DFT results

formula & symmetry & case & functional & remark & result \\
\hline
oxygen vacancy (V_O) close to the interface between amorphous HfO$_2$ and amorphous SiO$_2$ & - & 1.2 Å into the amorphous HfO2 from interface 1, total charge +2, reaction: H in the O vacancy + H on a nearby anion → the vacancy + H2 & r2SCAN + transition-state theory with a kT/h prefactor & one path at one site in one model; an end point may not be fully relaxed; may include a change elsewhere in the stack; the path dips below its start; the reactants have a lower arrangement; not checked against measurements & log10 of the zero-point-corrected forward rate per second (at 125 °C) 6.8; log10 of the zero-point-corrected forward rate per second (at 400 °C) 9.5 \\
clean p(2×2)-reconstructed Ge(100) surface with asymmetric (buckled) dimers after uptake of 12.5 H atoms/nm² & - & removal of one surface atom as GeH4(g), surface area of 1.28 nm² per cell & rev-vdW-DF2//r2SCAN+rVV10 & not checked against measurements; a rebuilt layer, which a real surface needn't reach; an upper bound & removal energy (at the easiest site found, with any ligands taken from the surface) 0.88 eV \\
the reaction Mo(CO)6(g) + 2 SiH3N(CH3)2(g) → MoSi2(s) + 2 HN(CH3)2(g) + 6 CO(g) + 2 H2(g) & - & - & rev-vdW-DF2 & this method missed its lab check, putting depositions too far uphill & electronic reaction energy 3.81 eV; reaction free energy with each gas at 1 bar (200 °C) -0.85 eV; reaction free energy with each gas at 1 bar (300 °C) -1.76 eV; reaction free energy with each gas at 1 bar (400 °C) -2.67 eV \\
β-gallium(III) oxide & #12 & As-for-O substitution, 4-fold Ga-coordinated O site, mean distance 2.01 Å, total magnetic moment 0 μB for q = +3 and 1 μB for q = +2, metastable configuration for q = +2 & DFT-r2SCAN & it has rearranged away from the named sites; one charge is never the lowest (negative U); the host also self-traps holes; such values missed their lab check & emission width at 0 K (hole capture at charge +2) 0.57 eV \\
InGaZnO$_4$ in the amorphous phase & - & O atom (bonded to 1 In, 1 Ga and 2 Zn at 1.85 to 2.25 Å), sample 5, generated by quenching, no defect introduced & DFT-r2SCAN & such values missed their lab check; a learned potential made the glass & quadrupole coupling C_Q of ¹⁷O -2.50 MHz; field-gradient asymmetry η 0.75 \\
diamond cubic silicon & #227 & Fe at an interstitial site, defect conc. 1E20/cm³, zero charge, 2 unpaired e⁻, temp. 300 K, relaxation-time approx. & r2SCAN + T-matrix and Boltzmann transport & this method missed its lab check; leaves out scattering by the defect's spin or reorientation & phonon frequency (below which 50% of the heat is carried) 1.7 THz; phonon mean free path (below which 50% of the heat is carried) 1300 nm \\
methylated amorphous SiO2 (a model of SiOCH), with 2.8 Si-CH3 and 1.4 OH per nm² & - & SiH2I2 adsorbed on a full inhibitor layer of (dimethylamino)trimethylsilane (bound by SiMe3(NMe2) + H* → SiC3H9* + C2H7N; 0.7 per nm²), 1.45 nm² cell & rev-vdW-DF2//r2SCAN+rVV10 & not checked against measurements; one patch of a glass that a learned potential made; the slab may have a lower form & molecular adsorption energy (negative if bound) -0.48 eV \\
amorphous Si3N4 with 4.3 NH2 and 4.3 NH per nm² & - & MoCl5 adsorbed on a full inhibitor layer of benzotriazole (bound by benzotriazole + NH2* → C6H4N3* + NH3; 3.4 per nm²), less one molecule per cell,, 1.16 nm² cell & HSE06-D3(BJ)//r2SCAN+rVV10 & not checked against measurements; one patch of a glass that a learned potential made; the slab has a lower form & molecular adsorption energy (negative if bound) -1.43 eV \\
gas-phase dissociative ionization e⁻ + PdH(acac) → PdH + acac⁺ (rearranged) + 2 e⁻ & - & acac: acetylacetonato & r2SCAN-D4//ωB97X-D3(BJ) & not checked against measurements & thermochemical threshold energy at 0 K 11.20 eV \\
rhombohedral BTO & - & In-for-Ba substitution & DD-RSH-CAM & a charge may not be stable; this method missed its lab check on levels & zero phonon line (hole capture at charge 0) 3.37 eV; relaxation energy (hole capture at charge 0) 1.22 eV; mean phonon energy (hole capture at charge 0) 45 meV; lower bound on the Huang Rhys factor (hole capture at charge 0) 27.5; classical barrier to nonradiative capture (hole capture at charge 0) 0.94 eV; emission peak if radiative (hole capture at charge 0) 2.14 eV \\
OH⁻ formation from V(OH)$_3$ by gas-phase DEA with loss of neutral V(OH)$_2$ & - & - & PBE0-D3(BJ)//ωB97X-D3(BJ) & not checked against measurements & thermochemical threshold energy at 0 K 2.25 eV \\
the gas-phase dissociation AlH2(NEtMe)⁻ → AlH(NEtMe)⁻ + H & - & - & ωB97M-V//ωB97X-D3(BJ) & not checked against measurements; the ion is at best metastable & dissociation energy at 0 K 2.43 eV \\
oxygen-deficient wurtzite Zn$_{0.67}$Mg$_{0.33}$O (6.25% of O sites vacant, no charge compensation) & - & zero stress, single Zn$_{32}$Mg$_{16}$O$_{45}$ SQS, monodomain state & r2SCAN+rVV10 & this method missed its lab check & piezoelectric constant d33 14.5 pm/V; piezoelectric constant d31 -6.4 pm/V; piezoelectric constant d15 -8.4 pm/V; piezoelectric constant d33,f of a clamped film (along c) 7.69 pm/V \\
bare Co(0001) & - & Mo atom (in F5Mo; bonded to 5 F, and to Co of the surface) of reacted MoF6 (split into F5Mo (on Co) and F (on Co)), coverage 1.19 per nm² & r2SCAN ΔSCF on r2SCAN+rVV10 geometries & its lab check passed, but had no case like this; its calibration, in a metal, may not carry over; other products may be lower; about the mean of a spin-split line; less sure for a transition metal in a compound & core-level Mo 3d5/2 binding energy (from the Fermi level, calibrated to one measured line) 229.71 eV \\
a-SiO_x with x = 1.75 (simulation cell: Si$_{40}$O$_{70}$) & - & reaction Si-O + HF → Si-F + H-O of one molecule with one Si-O bond, after reaction at a typical 1.62 Å bond between the Si under attack (4 O neighbors) and the leaving O (2 Si neighbors, bond angle 125°) & r2SCAN+rVV10 & the glass is a bond-switching model; the attacked bond doesn't fully break & Bader charge of the attacked Si 3.28 e; Bader charge of the leaving O -1.51 e; Bader charge of the molecule's F -0.86 e; Bader charge of the transferred H 0.69 e \\
single platinum solute atom on a substitutional site 3.7 Å below the (110) surface of copper & - & - & rev-vdW-DF2 & this method missed its lab check on pure metals & substitution energy (Pt taken from solid Pt, Cu returned to solid Cu) -0.57 eV \\
homogeneous gas-phase protolytic reaction between TiF$_4$ and HCOOH producing Ti(HCOO)F$_3$ and HF & - & - & transition-state theory with Eckart tunneling on ωB97M-V//ωB97X-D3(BJ) & this method missed its lab check on rates & log10 of the rate constant in cm³ molecule⁻¹ s⁻¹ (100 °C, high-pressure limit) -18.0; log10 of the rate constant in cm³ molecule⁻¹ s⁻¹ (200 °C, high-pressure limit) -17.1; log10 of the rate constant in cm³ molecule⁻¹ s⁻¹ (300 °C, high-pressure limit) -16.4; log10 of the rate constant in cm³ molecule⁻¹ s⁻¹ (400 °C, high-pressure limit) -16.0 \\
rocksalt-structured GaN with 33.3% of its cation sites taken by Mg and 16.7% by Ta & - & fully relaxed, single Ga$_{24}$Mg$_{16}$Ta$_8$N$_{48}$ SQS & DFT-r2SCAN & not checked against measurements & lattice constant a 4.309 Å \\
aluminum-doped Hf$_{0.5}$Zr$_{0.5}$O$_2$ in the polar Pca2_1 phase, Al on 18.8% of cation sites with compensating V_O on 4.69% of O sites & - & fully relaxed, single Hf$_{13}$Zr$_{13}$Al$_6$O$_{61}$ SQS & r2SCAN+rVV10 & - & mean Bader charge of Al 2.58 e; mean Bader charge of Hf 2.71 e; mean Bader charge of Zr 2.69 e; mean Bader charge of O -1.40 e \\
polar orthorhombic (Pca21) Hf0.5Zr0.5O2 with Al on 6.25% of the cation sites and compensating vacancies on 1.56% of the O sites & - & (111) film at -1% biaxial strain, one quasi-random Hf15Zr15Al2O63 cell, uniform polarization reversal with oxygen crossing the cation planes, through Pbcm & r2SCAN+rVV10 & this method missed its lab check; real films switch at far lower fields & intrinsic coercive field from the path's steepest slope (forward) 17.4 MV/cm; intrinsic coercive field from the path's steepest slope (backward) 14.8 MV/cm \\
cubic platinum dialuminide (PtAl$_2$) & #225 & off-center C on the Al site & DFT-PBEsol & not checked against measurements & formation energy relative to that of C's most stable site (extreme Pt-rich limit, where a native defect costs no energy) 2.23 eV; formation energy relative to that of C's most stable site (extreme Al-rich limit, where a native defect costs no energy) 4.02 eV; formation energy relative to that of C's most stable site (chemical potentials midway between their two extremes) 3.13 eV \\
chlorine-passivated (2×1) reconstruction of the silicon (001) surface, outside the reaction site & - & reaction SiHCl(g) → SiHCl* (addition to dangling bonds; the Si atom bridges the two sites) at the two atoms of one dimer (bare Ge and bare Ge), A = 2.36 nm² per surface cell & r2SCAN+rVV10 & not checked against measurements & reaction energy (from the separated reactants to the product) -3.05 eV \\
the aqueous cleavage of the B-O bond of [B(OH)F2-OSiH3]⁻ (a cluster model of borosilicate glass) by water & - & 3 further explicit waters, in pure water, an alternative to the lowest path found, dissociative path & ωB97M-V/C-PCM//B3LYP-D4 & this method missed its lab check; rough, as a constrained structure stands in for a saddle & Gibbs energy barrier at 25 °C (largest rise from the reactants or any minimum reached first) 109.8 kJ/mol \\
cubic scandium trialuminide (Al$_3$Sc) & #221 & L12 structure, in shear on (111) along [11-2], other stresses relaxed & RPBE & the same calculation in r2SCAN missed its lab check & ideal shear strength (first peak of the true stress) 5.93 GPa \\
Ti(NMe2)4 adsorbed on bare cubic TaN(100), distorted & - & molecularly adsorbed at 0.65 per nm² & r2SCAN+rVV10 & partly dissociated, with a bond stretched by over 18%; the thin slab distorts; the surface is metastable, as it has a lower form & net Bader charge on the adsorbate -0.58 e; work function change on adsorption -0.57 eV; magnitude of the adsorbate's Hirshfeld spin moment 0.60 μB \\
the reaction CHC* → CH* + C* on Si-terminated TaSi2(10-12) & - & - & RPBE//rev-vdW-DF2 & not checked against measurements; the surface itself rearranges & reaction energy (each species adsorbed separately) 0.55 eV \\
amorphous InGaZnO_x (In/Ga/Zn molar ratio 1/1/2) & - & O atom (bonded to 2 In and 2 Zn at 1.96 to 2.28 Å), sample 5, generated by quenching, no defect introduced & DFT-r2SCAN & such values missed their lab check; a learned potential made the glass & quadrupole coupling C_Q of ¹⁷O -1.98 MHz; field-gradient asymmetry η 0.81 \\
Mo(110), with half a layer of O in threefold hollows (2×1) & - & Hf atom (in C6H18HfN3; bonded to 3 N, and to 2 O of the surface) of reacted Hf(NMe2)4 (split into C6H18HfN3 (on Mo and O) and C2H6N (on Mo)), coverage 0.89 per nm² & RPBE ΔSCF on r2SCAN+rVV10 geometries & not checked against measurements; other products may be lower; less sure for a transition metal in a compound & core-level Hf 4f7/2 binding-energy shift (relative to Hf bonded to 4 N in gaseous Hf(NMe2)4, after adding the adsorbate-free surface's work function) 0.33 eV \\
zinc-blende indium arsenide & #216 & Al-for-In substitution, uncharged & DFT-PBEsol & - & distance from Al to As (the 4 nearest As) 2.50 Å \\
gaseous IrOCl4⁺ & - & singlet, rearranged, cation of: tetrachlorooxoiridium & ωB97X-D3(BJ) & - & Ir-O distance 1.635 Å; shortest Ir-Cl distance 2.185 Å \\
bare C54-TiSi2(001) versus amorphous SiO2 with 4.1 OH per nm² & - & initial uptake of tetrakis(ethylmethylamido)hafnium with no inhibitor, precursor at 10 Pa & transition-state theory on rev-vdW-DF2//r2SCAN+rVV10 (no better than guessing on published processes) & this method missed its lab check on sticking probabilities; first steps on ideal surfaces, not a film's selectivity; one patch of a glass that a learned potential made; the slab has a lower form; this approach missed its lab check on selectivity; uptake on SiO2 may be too high; uptake on TiSi2(001) may be too high & log10 of the uptake rate on TiSi2(001) over that on SiO2 (150 °C) 0.0; log10 of the uptake rate on TiSi2(001) over that on SiO2 (250 °C) 0.0; log10 of the uptake rate on TiSi2(001) over that on SiO2 (350 °C) 0.0 \\
reaction Ru(hfac)2* + O* → Ru(hfac)* + CF3C(O)2CHC(CF3)O* on Ru(0001) & - & hfac: hexafluoroacetylacetonate & harmonic transition-state theory on RPBE//rev-vdW-DF2 & close to its periodic image, so may depend on the cell's size; only an estimate, as no saddle converged & log10 of the forward rate constant in s⁻¹ (200 °C, per site at unit coverages) -13.1; log10 of the forward rate constant in s⁻¹ (300 °C, per site at unit coverages) -8.3; log10 of the forward rate constant in s⁻¹ (400 °C, per site at unit coverages) -4.9; log10 of the backward rate constant in s⁻¹ (300 °C, per site at unit coverages) 0.8 \\